Simulation summary

formula, symmetry, case, functional, result
IrO₄Ru, P2₁/c, -, PBEsol+DMFT, largest lasting moment of a d shell in the paramagnet 0.438 μB; largest instantaneous moment of a d shell 1.601 μB; mass enhancement of the quasiparticles 1.264
N₄Sc₄Ti, I4/m, "(100) facet, film 3.5 angstroms in thickness", PBEsol+DMFT, largest lasting moment of a d shell in the paramagnet 1.984 μB; largest instantaneous moment of a d shell 2.262 μB
MoNb₅, Cmmm, "(010) facet, film 13.7 angstroms in thickness", PBEsol+DMFT, largest lasting moment of a d shell in the paramagnet 0.151 μB; largest instantaneous moment of a d shell 1.775 μB; mass enhancement of the quasiparticles 1.113
Co₄Ir₃, R3̄m, "(112̄0) facet, film 3.9 angstroms in thickness", PBEsol+DMFT, largest lasting moment of a d shell in the paramagnet 1.296 μB; largest instantaneous moment of a d shell 1.802 μB; mass enhancement of the quasiparticles 2.626
MgFeCr4O8, Imm2, "neutral Cr vacancy (site 2 of 2), 28-atom cell", PBEsol+DMFT, largest lasting moment of a d shell in the paramagnet 4.750 μB; largest instantaneous moment of a d shell 4.775 μB
VHf2Se4S2, C2/m, -, PBEsol+DMFT, largest lasting moment of a d shell in the paramagnet 1.231 μB; largest instantaneous moment of a d shell 2.021 μB; mass enhancement of the quasiparticles 2.090
BiLaNi, F4̄3m, "(110) facet, film 4.7 angstroms in thickness", PBEsol+DMFT, largest lasting moment of a d shell in the paramagnet 0.005 μB; largest instantaneous moment of a d shell 0.959 μB
RhTa₅, P4/mmm, "(110) facet, film 4.6 angstroms in thickness", PBEsol+DMFT, largest lasting moment of a d shell in the paramagnet 0.061 μB; largest instantaneous moment of a d shell 1.264 μB; mass enhancement of the quasiparticles 1.013
Ca₂MnP₃Pd₇, I4̄m2, "neutral V_Pd (site 1 of 4), 26-atom host supercell", PBEsol+DMFT, largest lasting moment of a d shell in the paramagnet 4.199 μB; largest instantaneous moment of a d shell 4.263 μB
S₈SnVW₂, Imm2, "neutral Vac_S (site 4 of 4), 24-atom host supercell", PBEsol+DMFT, largest lasting moment of a d shell in the paramagnet 1.014 μB; largest instantaneous moment of a d shell 1.966 μB
FeMoV₂, P4/mmm, "Cu_Fe, 1 out of 8", PBEsol+DMFT, largest lasting moment of a d shell in the paramagnet 0.442 μB; largest instantaneous moment of a d shell 1.855 μB
Ge₃NiSr, I4mm, "neutral V_Ge (6-fold site), 25-atom host supercell", PBEsol+DMFT, largest lasting moment of a d shell in the paramagnet 0.044 μB; largest instantaneous moment of a d shell 0.973 μB